Calculated properties

When Zr₂Al₄C₅ in R3̄m is calculated with r2SCAN+D4, the shear modulus is 139 GPa and the Young's modulus is 338 GPa.
We ran vdW-DF3-opt2 on KTa₂RuTe₃ in Pm and found that its volume is 26.5 Å³ per atom.
When orthorhombic Co₂P(201) surface is calculated with DFT (r2SCAN), the work function is 4.66 eV.
When CuAl₄ in I4/mmm is calculated with DFT (PBEsol), the energy of formation is -0.07 eV per atom.
When Mg4Sn3GeN8 in Pm is calculated with r2SCAN+rVV10, the net moment is 0.00 μB per atom.
When Ni2Al2O7 in C2/m is calculated with hybrid DFT (HSE06), the calculated band gap is 2.84 eV.
When Mg3NiO4 in Pm-3m (temperature: 300) is calculated with Boltzmann equation in PET-OMat, on a structure that the potential relaxed and DFT didn't, the mean lattice thermal conductivity at 300 K by the Boltzmann equation in a learned potential is 26.88 W/(m K), the lattice thermal conductivity in its best direction at 300 K by the Boltzmann equation in a learned potential is 26.88 W/(m K), the lattice thermal conductivity in its worst direction at 300 K by the Boltzmann equation in a learned potential is 26.88 W/(m K), the ratio of the best direction's lattice thermal conductivity to the worst's at 300 K by the Boltzmann equation in a learned potential is 1.00, the mean lattice thermal conductivity with one isotope of each element at 300 K by the Boltzmann equation in a learned potential is 28.08 W/(m K) and the mean width of the phonons, as a share of their frequency, at 300 K by the Boltzmann equation in a learned potential is 1.23 %.
When Mn₃TiO₈ in Pm is calculated with r2SCAN+U, the largest atomic moment is 2.65 μB, the magnetisation is 0.00 T and the lead of parallel spins over the best other order is -18 meV per magnetic atom.
When VBO₃ in R3̄c (temperature: 300, grain: 50) is calculated with Boltzmann equation in PET-OMat, on a structure that the potential relaxed and DFT didn't, the mean lattice thermal conductivity at 300 K by the Boltzmann equation in a learned potential is 30.92 W/(m K), the lattice thermal conductivity in its best direction at 300 K by the Boltzmann equation in a learned potential is 31.77 W/(m K), the lattice thermal conductivity in its worst direction at 300 K by the Boltzmann equation in a learned potential is 29.24 W/(m K), the ratio of the best direction's lattice thermal conductivity to the worst's at 300 K by the Boltzmann equation in a learned potential is 1.09, the mean lattice thermal conductivity with one isotope of each element at 300 K by the Boltzmann equation in a learned potential is 31.20 W/(m K) and the mean width of the phonons, as a share of their frequency, at 300 K by the Boltzmann equation in a learned potential is 0.64 %.
When B2 NiBe is calculated with DFT (r2SCAN), the bulk modulus is 200 GPa.
We ran DFT (r2SCAN) on Ta₁₀Ga₅GeC₂(101) surface in Pmma and found that its surface energy is 2.41 J/m².
When K2NaSbSe2S2 in Fmm2 is calculated with r2SCAN+rVV10, the shear modulus is 9 GPa and the Young's modulus is 24 GPa.